β-Ga2O3, Fe–Ge defect pair (FeGa–GeGa), in its lowest form at each charge by DD-r2SCAN (remark: the pair may not be bound; the supercell may bias an open shell's anisotropy; not checked against measurements) => slope of the formation energy with tensile biaxial strain in the (001) plane (charge +2, Fermi level at the valence band top) 48 meV/%, slope of the formation energy with tensile strain under uniaxial stress along [100] (charge +2, Fermi level at the valence band top) 35 meV/%
rutile SnO2 (space group P42/mnm), In–Nb defect pair (InSn–NbSn), in its lowest form at each charge by HSE06 (remark: the supercell may bias an open shell's anisotropy; not checked against measurements) => slope of the formation energy with tensile biaxial strain in the (001) plane (charge +1, Fermi level at the valence band top) -52 meV/%, slope of the formation energy with tensile strain under uniaxial stress along [100] (charge +1, Fermi level at the valence band top) -11 meV/%
alpha-quartz SiO2 (space group P3221), Au on Si's site, in its lowest form at each charge by HSEsol (remark: the supercell may bias an open shell's anisotropy; depends on the cell's size; not checked against measurements) => slope of the formation energy with tensile biaxial strain in the (001) plane (charge 0) -72 meV/%, slope of the formation energy with tensile strain under uniaxial stress along [100] (charge 0, minimum over orientations) -61 meV/%, slope of the formation energy with tensile strain under uniaxial stress along [100] (charge 0, maximum over orientations) 18 meV/%
monoclinic HfO2 (space group P21/c), S on O's site next to Ta on Hf's site, in its lowest form at each charge by HSE06 (remark: the supercell may bias an open shell's anisotropy; not checked against measurements) => slope of the formation energy with tensile biaxial strain in the (001) plane (charge 0) -244 meV/%, slope of the formation energy with tensile strain under uniaxial stress along [100] (charge 0) -18 meV/%